Calculated properties

BaSrCu2 (space group P4/mmm), on the lattice of BaSrZn2; DFT-PBEsol; bulk resistivity at room temperature 44.8 micro-ohm cm
Pb3SrO4 (space group Pm-3m); DFT-PBEsol; formation energy per atom -1.45 eV/atom
KNbS3 (space group Amm2); DFT-HSE06; calculated min. direct gap 1.589 eV
Ba10LaEu (space group I4/mmm); DFT-HSE06; volume per atom 62.5 Å³/atom
V2Sn (space group I4/mmm), at 6 GPa; DFT-PBEsol (remark: without LO-TO splitting); maximum zone-center phonon frequency (no LO-TO splitting) 283 cm⁻¹
YCrF6 (space group R-3), -4.5% biaxial strain in the (0001) plane; HLE17; maximum spin magnetic moment on a single atom 2.938 Bohr magnetons
CdZn3TeSe3 (space group Pm); DFT-PBEsol; formation energy per atom -0.56 eV/atom
Ba2Ca2As2O (space group I4/mmm); DFT-PBEsol; θ_D from elastic constants 292.7 K
Tl2MnSnSe4 (space group I-42m); DFT-r2SCAN (remark: doubtful: the result may have an error that comes from the set-up or the analysis); maximum spin magnetic moment on a single atom 4.459 Bohr magnetons
MgZnSe2 (space group R-3m), -2.4% biaxial strain in the (10-10) plane; DFT-HSE06; calculated min. direct gap 1.549 eV
CaGaN (space group P4/nmm); HSE12s; calculated band-gap energy 0.00 eV
HfNbPd (space group P4/nmm); PET-OMat-S (machine-learned potential); bulk modulus B_0 134 GPa